orthorhombic MgCd2Zn2O5 (C2221, #20) / hybrid DFT (HSE06) (remark: doubtful: it includes the strain energy of another functional's geometry) / energy relative to the I-4m2 ordering: -6.264 meV per atom
tetragonal Al4Ni3Ag (P-4m2, #115) / EAM (force field) / G_Hill: 37.54 GPa / Hill-averaged Young's modulus: 101.0 GPa / elastic stiffness constant C11: 143.1 GPa / elastic stiffness constant C12: 92.38 GPa / elastic stiffness constant C13: 93.05 GPa / elastic stiffness constant C33: 133.9 GPa